Computed values

Q: What does harmonic phonons in HSE06 (as a correction to r²SCAN's) give for AlVO<sub>4</sub> in Cmcm?
A: The average phonon frequency (HSE06) is 465 cm^-1, the harmonic ZPVE at the HSE06 level is 86.5 meV atom⁻¹, the phonon ω<sub>min</sub> over cell-doubling q (HSE06, < 0 if imaginary) is 114 cm^-1, the maximum phonon frequency (HSE06) is 1090 cm^-1, the HSE06 rms displacement of V along one axis at 0 K is 0.0352 Å and the HSE06-calculated mean force constant of the vanadium sublattice is 854 N/m.